First-principles data

| formula | space group | case | experiment | method | remark | result |
|---|---|---|---|---|---|---|
| La2TaNb3Rh4 | C222 | - | - | PET-OMat-S (machine-learned potential) | - | V/N 21 Å³/atom |
| Pd3Zn2Al intermetallic | No. 65 | - | - | r²SCAN | - | V/N 14 Å³/atom |
| Nb5Ru3 intermetallic | No. 123 | - | - | MACE-MPA-0 (machine-learned potential) | doubtful: the cell is unstable against strain in DFT | B0 218 GPa |
| zirconium nickel oxide Zr3NiO | No. 63 | biaxial ε∥ = +1%, (001) plane | - | DFT-LDA | - | DOS within ~0.2 eV of EF 0.723 states/eV per atom |
| MgRuGa intermetallic | No. 107 | - | - | HISS | - | theoretical energy band gap 0.0 eV |
| ZrHgTe2 | R-3m | - | - | DFT-LDA | doubtful: it includes the strain energy of another functional's geometry | enthalpy of formation -0.5 eV per atom |
| RuRh3Al4 intermetallic | No. 123 | with the lattice vectors of RuCo3Al4 | - | HSE | - | wavenumber of the lowest-lying optical phonon at the Brillouin zone centre (negative if imaginary) 119.8 cm-1 |
| SnSH2 | Cm | - | - | rVV10 | doubtful | c 7.253 Å |
| PdRbO6Br | No. 149 | with the lattice vectors of CsPdO6Br | - | DD-RSH-CAM | - | theoretical energy band gap 5.0 eV |
| zinc sulfide ZnS | No. 156 | shear strain of +5.4% between the [0001] and [1-100] directions | unstrained ZnS (zincblende, F-43m): band gap 3.66 eV (300 K) | LC-ωPBE | - | theoretical energy band gap 8.3 eV |
| Zn2CdMgSe2S2 | No. 5 | biaxial ε∥ = -2.25%, (001) plane | - | DFT-LDA | - | ΔE vs. the undeformed cell 6.094 meV atom⁻¹; direction-averaged in-plane stress σip (positive for tension) -1.909 GPa |
| titanium tin oxide TiSnO4 | No. 119 | - | - | PET-OMat-S (machine-learned potential) | - | V/N 13 Å³/atom |